{"compound": "the gas-phase dissociative electron attachment e⁻ + AlFCl → AlCl + F⁻", "method": "ωB97M-V//ωB97X-D3(BJ)", "remark": "not checked against measurements", "thermochemical threshold energy at 0 K [eV]": 1.09}